Compound; System; Functional; Remark; log10 of the forward rate constant (s⁻¹) from the ZPE-corrected barrier at 125 °C; log10 of the forward rate constant (s⁻¹) from the ZPE-corrected barrier at 400 °C; log10 of the backward rate constant in s⁻¹, including ZPE correction, at 125 °C; log10 of the backward rate constant in s⁻¹, including ZPE correction, at 400 °C
Si dangling bond backed by two O and one Si near the SiO2/Si(110) interface; 1.4 Å into the amorphous SiO2 from interface 1, total charge 0, reaction: Si• + HCl → Si-Cl + H; r2SCAN+rVV10 + transition-state theory with a kT/h prefactor; "one path at one site in one model; not checked against measurements"; 6.9; 9.6; 4.5; 8.2
Si_2O≡Si dangling bond near the interface in Si(001)/SiO2/HfO2; 0.5 Å into the Si from interface 4, the lower (001) face of Si against SiO2, total charge 0, reaction: Si-H → bare Si + H in a nearby bond; RPBE + transition-state theory with a kT/h prefactor; "one path at one site in one model; the bonds that change differ from those named; the same calculation in HSE06 missed its lab check"; -18.8; -5.6; 4.1; 7.9
threefold-coordinated Si atom (C_3≡Si•) near the interface of SiO2 on polar 4H-SiC faces; 0.8 Å into the 4H-SiC from interface 1, the Si face, (0001), of 4H-SiC against SiO2, total charge 0, reaction: Si• + H2 → Si-H + H; LC-ωPBE + transition-state theory with a kT/h prefactor; "one path at one site in one model; the released atom ends up bonded, not free; the same calculation in HSE06 missed its lab check"; 0.3; 5.7; -16.2; -4.1
an O vacancy near the interface of amorphous SiO2 on amorphous InGaZnO4 (model 2); 1.8 Å into the amorphous SiO2 from interface 1, total charge 0, reaction: Si-Si + NH3 → Si-NH2 + H-Si; HISS + transition-state theory with a kT/h prefactor; "one path at one site in one model; may include a change elsewhere in the stack; more than one step, with one saddle converged; not checked against measurements"; 7.1; 9.7; -26.1; -9.9